- reaction MoCp(CO)2(NO)(g) + 3 H2O(g) → Mo(s) + HCN(g) + 6 CO(g) + 5 H2(g): RPBE//rev-vdW-DF2 (remark: this method missed its lab check, putting depositions too far uphill) reaction energy (electronic) 7.02 eV, ΔG at 200 °C with each gas at 1 bar 0.39 eV, ΔG at 300 °C with each gas at 1 bar -0.72 eV, ΔG at 400 °C with each gas at 1 bar -1.83 eV
- the reaction Ru(dmbd)(CO)3(g) + 6 NH3(g) → Ru(s) + 6 HCN(g) + 3 CO(g) + 11 H2(g), dmbd: 2,3-dimethylbutadiene: optB88-vdW//rev-vdW-DF2 (remark: this method missed its lab check, putting depositions too far uphill) reaction energy (electronic) 15.61 eV, ΔG at 200 °C with each gas at 1 bar 4.60 eV, ΔG at 300 °C with each gas at 1 bar 2.87 eV, ΔG at 400 °C with each gas at 1 bar 1.11 eV
- the reaction Rh(CH2CHCH2)(CO)2(g) + 3 (CH3)2NNH2(g) → Rh(s) + 3 CH3NCH2(g) + 3 HCN(g) + 2 CO(g) + 11/2 H2(g): optB88-vdW//rev-vdW-DF2 (remark: this method missed its lab check, putting depositions too far uphill) reaction energy (electronic) 6.13 eV, ΔG at 200 °C with each gas at 1 bar -1.86 eV, ΔG at 300 °C with each gas at 1 bar -3.19 eV, ΔG at 400 °C with each gas at 1 bar -4.53 eV